Simulation summary

According to vdW-DF-C09, K2Ge2Se5 in P21/c, #14 (remark: doubtful) has a hole mass (harmonic mean over directions) of 2.176 m_e.
At the PBEsol level, AlAgBaF6 in P312, #149 (at 6 GPa) (remark: doubtful) shows a hole mass (harmonic mean over directions) of 6.384 m_e.
At the rVV10 level, C6H10S2 in P21/c, #14 (+0.75% biaxial strain in the (001) plane) shows a hole mass (harmonic mean over directions) of 1.411 m_e, an energy relative to the unstrained cell of 0.055 meV/atom and a mean in-plane stress, positive in tension of 0.118 GPa.
According to WC, B2PAs in R3m, #160 (+2.4% biaxial strain in the (10-10) plane) has a hole mass (harmonic mean over directions) of 0.256 m_e.
At the mBEEF level, CaOF in C2/m (+3.6% biaxial strain in the (001) plane) (remark: doubtful) shows a hole mass (harmonic mean over directions) of 7.399 m_e.
According to PBEsol, magnesium monosulfide in P63mc, #186 has a hole mass (harmonic mean over directions) of 0.745 m_e.
According to r2SCAN, C13H11Br2N2Sb in Cm, #8 (+1% biaxial strain in the (001) plane) (remark: doubtful: the cell may not be fully relaxed) has a hole mass (harmonic mean over directions) of 6.342 m_e.
At the r2SCAN level, NaAgO2 in Pmmm shows a hole mass (harmonic mean over directions) of 1.839 m_e.
According to LDA, ZnAl2O4 spinel in Fd-3m (+1.5% shear strain between [001] and [110]) (remark: doubtful) has a hole mass (harmonic mean over directions) of 0.962 m_e.
At the GLLB-SC level, chalcopyrite copper aluminum selenide (-1.5% biaxial strain in the (100) plane) shows a hole mass (harmonic mean over directions) of 0.480 m_e.
According to PBEsol, Ba2AlGaSn2H2 in P3m1 (+2.25% uniaxial strain along [0001], other dimensions held) has a hole mass (harmonic mean over directions) of 0.170 m_e, an energy relative to the unstrained cell of 1.488 meV/atom and a uniaxial stress, positive in tension of 1.062 GPa.
According to HSE12s, Sr2SOCl2 in C2, #5 (remark: doubtful) has a hole mass (harmonic mean over directions) of 2.230 m_e.
At the r2SCAN+D3(BJ) level, SiH3F in P21/c (+1.5% shear strain between [001] and [010]) (remark: doubtful) shows a hole mass (harmonic mean over directions) of 2.384 m_e.
According to PBEsol, Mg2SrO3 in Immm, #71 has a hole mass (harmonic mean over directions) of 0.856 m_e.
At the r2SCAN+D3(BJ) level, C16H12N8Se2 in P-1, #2 (remark: doubtful) shows a hole mass (harmonic mean over directions) of 4.048 m_e.
According to r2SCAN+D3(BJ), TiSOCl6 in P-1, #2 (-2% biaxial strain in the (001) plane) has a hole mass (harmonic mean over directions) of 2.425 m_e, an energy relative to the unstrained cell of 1.490 meV/atom and a mean in-plane stress, positive in tension of -0.390 GPa.